First-principles data

Al<sub>4</sub>Te<sub>2</sub>SeS in P3m1, under biaxial strain of +1.6% in the (0001) plane
functional: r²SCAN+D3(BJ)
calculated smallest direct gap: 1.372 eV